Sr2Ni4SnGe3 (P-4m2) was studied in r2SCAN meta-GGA, where its reflectivity at 450 nm equals 39 %, its reflectivity at 550 nm equals 52 %, its reflectivity at 633 nm equals 60 % and its reflectivity at 650 nm equals 61 %.
Ba2Pd3PtAs4 (P-4m2, tetragonal) was studied in r2SCAN meta-GGA, where its reflectivity at 450 nm equals 28 %, its reflectivity at 550 nm equals 41 %, its reflectivity at 633 nm equals 54 % and its reflectivity at 650 nm equals 56 %.
GdMn12 (Imm2, orthorhombic) was studied in r2SCAN meta-GGA, where its reflectivity at 450 nm equals 46 %, its reflectivity at 550 nm equals 46 %, its reflectivity at 633 nm equals 49 % and its reflectivity at 650 nm equals 50 %.
Within r2SCAN meta-GGA, NiCuSn2 (P21/m) is found to have a reflectivity at 450 nm of 61 %, a reflectivity at 550 nm of 63 %, a reflectivity at 633 nm of 64 % and a reflectivity at 650 nm of 65 %.
Within r2SCAN meta-GGA, Pd3Cd2In2 (R-3m, rhombohedral) is found to have a reflectivity at 450 nm of 39 %, a reflectivity at 550 nm of 67 %, a reflectivity at 633 nm of 81 % and a reflectivity at 650 nm of 83 %.
Pd2AgGa6 (C2/m) was studied in r2SCAN meta-GGA, where its reflectivity at 450 nm equals 67 %, its reflectivity at 550 nm equals 64 %, its reflectivity at 633 nm equals 62 % and its reflectivity at 650 nm equals 62 %.
BaRuSnP (P4/nmm, tetragonal) was studied in r²SCAN+rVV10, where its reflectivity at 450 nm equals 42 %, its reflectivity at 550 nm equals 45 %, its reflectivity at 633 nm equals 53 % and its reflectivity at 650 nm equals 54 %.
Within r2SCAN meta-GGA, NiRhPt6 (P4/mmm) is found to have a reflectivity at 450 nm of 72 %, a reflectivity at 550 nm of 75 %, a reflectivity at 633 nm of 75 % and a reflectivity at 650 nm of 74 %.
Within r2SCAN meta-GGA, YMg5Sn6 (C2/m, monoclinic) is found to have a reflectivity at 450 nm of 68 %, a reflectivity at 550 nm of 66 %, a reflectivity at 633 nm of 65 % and a reflectivity at 650 nm of 66 %.
EuIr2 (Fd-3m) was studied in r2SCAN meta-GGA, where its reflectivity at 450 nm equals 63 %, its reflectivity at 550 nm equals 70 %, its reflectivity at 633 nm equals 69 % and its reflectivity at 650 nm equals 68 %.
Within r2SCAN meta-GGA, Ca3Au2In3 (P-62m, hexagonal) is found to have a reflectivity at 450 nm of 57 %, a reflectivity at 550 nm of 62 %, a reflectivity at 633 nm of 69 % and a reflectivity at 650 nm of 70 %.
Ca2Cu2Au (C2/m, monoclinic) was studied in r2SCAN meta-GGA, where its reflectivity at 450 nm equals 54 %, its reflectivity at 550 nm equals 58 %, its reflectivity at 633 nm equals 60 % and its reflectivity at 650 nm equals 61 %.